Computed values

Q: What does GGA-PBE give for RuV3O8 (Cmmm) (-1% uniaxial strain along [001]) (remark: doubtful)?
A: The longest distance from O to its first shell of neighbours is 2.004 Å and the mean transverse strain is 0.286 %.

Q: What does rev-vdW-DF2 give for F₃I (Cmc2₁) (shear strain of +1.5% between the [001] and [010] directions)?
A: The hole mass (harmonic mean over directions) is 1.430 m_e, the energy relative to the unstrained cell is 0.101 meV/atom and the shear stress is 0.135 GPa.

Q: What does GGA-PBE give for CsCl-type AuCs (+2% uniaxial deformation along [110], cell otherwise fixed)?
A: The calculated smallest direct gap is 1.792 eV.

Q: What does CHGNet 0.3.0 (machine-learned potential) give for ZnGeSn2N4 (I-4) (-2.4% biaxial strain in the (001) plane)?
A: The volume is 14.1 Å³/atom.